Oxygen trapped by the molybdenum vacancy in molybdenum disilicide (space group No. 139) (oxygen with 3 Si in its first coordination shell) was studied in DFT-r2SCAN, where its shortest O-Si distance equals 1.69 Å and its distance of O from the nearest ideal Mo site (a vacated one) equals 1.28 Å.